Q: What does SOGGA give for Ta2Al3 (Fdd2)?
A: The average DOS within approximately ±0.2 eV of the Fermi level is 0.584 states/eV per atom.

Task: estimate the DFT-LDA result for In2SnSTe2 (P3m1, #156).
Answer: formation energy -0.34 eV atom⁻¹